DFT results

r²SCAN gives ScSbO3 (Pna21) a magnetization M of 0.00 Bohr magnetons per atom.

r2SCAN+rVV10 predicts that RbGaO2 (Pbca, #61) has a magnetization M of 0.00 Bohr magnetons per atom.